Calculated properties

Task: estimate the DFT (r2SCAN) result for an O atom (bonded to 1 In and 2 Ga; 3.16 Å from the defect) at an O vacancy (charge 0; the missing O was bonded to 1 Ga and 2 Zn; nearest metals Zn at 1.5 Å, Ga at 1.7 Å, Zn at 1.9 Å, Ga at 3.2 Å and In at 3.6 Å) in a-InGaZnO (In:Ga:Zn = 1:4:1) (remark: not checked against measurements; a learned potential made the glass; includes a lasting rearrangement of the glass; with the core hole its sign may differ).
Answer: initial-state O 1s core-level shift (CLS) from the mean O binding energy in the defect-free film -0.19 eV and initial-state ΔBE(O 1s) vs. the same atom without the defect 0.01 eV

Task: estimate the DFT (r2SCAN) result for an O atom (bonded to 2 In and 2 Zn; 2.45 Å from the defect) at an O vacancy with one H 2.9 Å away (charge -1; as H on metal; the missing O was bonded to 1 In and 3 Zn; the metals nearest to the vacant site are Zn at 1.5 Å, Zn at 1.6 Å, Zn at 1.9 Å, In at 2.7 Å and In at 2.9 Å) in amorphous ternary oxide containing indium and zinc in a mole ratio of 1 to 2 (remark: not checked against measurements; a learned potential made the glass; metals trap two of the electrons, and in HSE06 such forms are almost never as stable as charge +1; without the cell's charged background, about 0.2 eV higher per unit of positive charge; with the core hole its sign may differ).
Answer: initial-state O 1s core-level shift (CLS) from the mean O binding energy in the defect-free film -0.34 eV and initial-state ΔBE(O 1s) vs. the same atom without the defect -0.35 eV